Computed values

According to PBEsol, Mg$_{2}$In$_{3}$GaO$_{8}$ (#166) has a hole mass (harmonic mean over directions) of 1.326 m_e, a shear modulus (Hill average) of 62.73 GPa, a Young's modulus (Hill average) of 164.7 GPa, an elastic constant C11 of 238.8 GPa and an elastic constant C12 of 106.9 GPa.